Computed values

formula & space group & case & theory & result \\
\hline
BaBiGePt$_{2}$ (010) & No. 11 & 7.0-Å-thick slab & r2SCAN & density of states within about 0.2 eV of the Fermi energy 0.539 states/eV per atom \\
Cu$_{4}$PtRh (110) & No. 123 & 5.7-Å-thick slab & TM & density of states within about 0.2 eV of the Fermi energy 0.959 states/eV per atom \\
N$_{3}$Y$_{2}$Zr$_{2}$ (001) & No. 12 & 16.6-Å-thick slab & r2SCAN & density of states within about 0.2 eV of the Fermi energy 0.509 states/eV per atom \\
Co$_{2}$Cu$_{2}$Ni (10-11) & No. 166 & 4.3-Å-thick slab & r2SCAN & density of states within about 0.2 eV of the Fermi energy 0.627 states/eV per atom; spin polarization ratio near the Fermi energy -49.77 %; maximum spin magnetic moment on a single atom 2.045 Bohr magnetons \\
TiTaW2 & Imm2 & (010) surface, 9.0 Å film & LDA & density of states within about 0.2 eV of the Fermi energy 1.042 states/eV per atom \\
Ag$_{2}$Ca$_{4}$GaZn (11-20) & No. 166 & 12.8-Å-thick slab & HSEsol & density of states within about 0.2 eV of the Fermi energy 0.511 states/eV per atom \\
Hf$_{2}$PSe (11-20) & No. 160 & 7.2-Å-thick slab & LDA & density of states within about 0.2 eV of the Fermi energy 0.655 states/eV per atom \\
CoPt8 & I4/mmm & (110) surface, 17.5 Å film & PBEsol & density of states within about 0.2 eV of the Fermi energy 1.427 states/eV per atom; spin polarization ratio near the Fermi energy -26.20 %; maximum spin magnetic moment on a single atom 2.133 Bohr magnetons \\